## α-Al2O3 [R-3c], pair made of a Si atom occupying an Al lattice site and a C atom occupying an Al lattice site, charge -1, spin 1/2, about C1 symmetry, nucleus: O with 3 Al at 1.76 to 1.84 Å, 2.29 Å from the atom with the most spin
HSE results
smallest-magnitude principal value of the ¹⁷O hyperfine tensor: -57.5 MHz
¹⁷O HFC principal value Aii (second largest in magnitude): -57.6 MHz
oxygen-17 hyperfine interaction tensor eigenvalue farthest from zero: -106 MHz
core correction A1c to the ¹⁷O Fermi-contact hyperfine coupling: 12.2 MHz